Calculated properties

Calculations on BiSb<sub>3</sub> (No. 160) with PET-OMAD-S (machine-learned potential) yield a cell volume per atom of 31 Å³ per atom.